Formula  Symmetry  System  Functional  Remark  Calculated band gap [eV]  experiment
BaGa5  -  (10-10) film, about 8 Å thick, with Pt for the outermost Ga  hybrid DFT (HSE06)  -  0.00  -
RuCu7V  Imm2, No. 44  -  hybrid DFT (HSE06)  -  0.00  -
Ti3In  Pm-3m  (111) surface, 9.5 Å film  r²SCAN+SOC  -  0.00  -
Ba2SrCa  F-43m  (110) surface, 6.6 Å film  hybrid DFT (HSE06)  -  0.00  -
ordered In0.5Ga0.5Se  C2/m, No. 12  2D sheet, number of layers: 2  HSE06+D3  -  2.11  -
Cu2NiCo(11-20) slab  R3m, No. 160  3.7 Å thick  hybrid DFT (HSE06)  -  0.00  -
Pt4BaSi4(100) slab  I4/m, No. 87  16.9 Å thick  DFT (r2SCAN)  -  0.00  -
SnCu2Au2Sb  I4mm, No. 107  -  r²SCAN-L  -  0.00  -
Ga4N3As  Cm  (010) surface, 8.4 Å film  HSEsol  -  1.45  -
MgSbSe3  R-3, No. 148  -  CAM-B3LYP  -  4.60  -
BiHgAs  P3m1, No. 156  -  hybrid DFT (HSE06)  -  0.00  -
ordered MgTe0.25Se0.75  Pm-3m, No. 221  -  M06-SX  -  2.35  -
InSc2N3(010) slab  Pmmn, No. 59  9.1 Å thick  HSEsol  -  2.11  -
BSe  P-3m1  -  DFT (LDA)  -  1.70  -
LaO2(010) slab  Immm, No. 71  13.2 Å thick  DFT (r2SCAN)  -  3.56  -
AlScGe(100) slab  C2/m, No. 12  8.2 Å thick  HSE12+SOC  -  0.00  -
AlNiPdHf  P-6m2, No. 187  -  HISS  -  0.00  -
LaAlNb2O8  P2  -  TASK  -  4.18  -
GaCo3(100) slab  I4/mmm, No. 139  7.2 Å thick  DFT (r2SCAN)  -  0.00  -
barium molybdate(100) slab  P21/m, No. 11  13.8 Å thick  HISS+SOC  -  6.51  bulk BaMoO4 (scheelite, I41/a): optical gap = 4.3 eV (powder, solid-state synthesis at 900 C, crystallite size 154 nm, UV-Vis absorption)
BaCaZn  C2/m  (010) surface, 8.8 Å film  hybrid DFT (HSE06)  -  0.00  -
Al2NbZr3C2  P3m1, No. 156  -  EV93  -  0.00  -
Sn2CdZnSb4  I-4, No. 82  -  WC  -  0.00  -
CdBaOPo(11-20) slab  P63mc, No. 186  11.1 Å thick  MS0  -  1.64  -
Sn2HgS3  I4/mmm  (100) surface, 7.9 Å film  DFT (r2SCAN)  -  1.53  -
Y3MnAl3Si2  P-62m  (10-10) surface, 11.8 Å film  PBEsol+DMFT  not the ground state  0.00  -
LaNiIn  P-62m  (10-10) surface, 6.4 Å film  hybrid DFT (HSE06)  -  0.00  -
NiFeCaAs2  I-4m2, No. 119  -  PBEsol+DMFT  not the ground state  0.00  -
ZnCaAsH(11-20) slab  R-3m, No. 166  10.2 Å thick  DFT (r2SCAN)  -  1.35  -
AlIn2AsSb2(100) slab  I-4m2, No. 119  4.4 Å thick  DFT (r2SCAN)  -  1.25  -
MgAu4CuAl2  R-3m  (10-10) surface, 5.1 Å film  DFT (r2SCAN)  -  0.00  -
MgCdSe2  Cm  (010) surface, 10.6 Å film  DFT (PBEsol)  -  1.90  -